First-principles data

According to r2SCAN+SOC, Agᵢ⁰ in Ag₃CuIn₈ in #89 (cell size N_atoms = 24) has a mean density of states in a window of roughly ±0.4 eV centred on E_F of 0.324 states/eV per atom.